First-principles data

compound	symmetry	system	measured	functional	result
bixbyite Y2O3	-	-	band gap = 5.5 eV	r²SCAN+D3(BJ)	calculated largest energy gap near the Fermi level 4.705 eV; calculated HOMO-LUMO gap 4.705 eV
SrTeO3	P21/c	bismuth substituting for tellurium, substituted fraction x = 1/8	-	DD-r²SCANH	calculated largest energy gap near the Fermi level 3.253 eV; calculated HOMO-LUMO gap 3.007 eV; total spin moment per cell 1 μ_B; max. atomic spin moment m_s 0.294 μ_B